Calculated properties

Crystal; Case; Theory; Remark; ΔH(298 K) of reaction [kJ mol⁻¹]
gas-phase reaction La(dmap)3 + H2O → La(OH)(dmap)2 + Hdmap; dmap: 1-dimethylamino-2-propoxo; ωB97M(2)//PBE0-D3(BJ); not checked against measurements; 50.1
the gas-phase reaction Sb(OiPr)3 + H2O → Sb(OH)(OiPr)2 + iPrOH; -; r2SCAN-D4//PBE0-D3(BJ); not checked against measurements; 0.0